1. a Si vacancy with added H near the interface of nitrided SiO2 on 4H-SiC(11-20), 2.2 Å into the 4H-SiC from interface 1: TASK (remark: one site in one model; one charge is only metastable; the passivant doesn't stay bonded at the defect; the defect moves or rebonds away from this site; includes a wider rearrangement of the stack; its depth differs with its charge; a broken-symmetry spin state; the same calculation in HSE06 missed its lab check) +1/0 trap level above the valence band edge of 4H-SiC -0.31 eV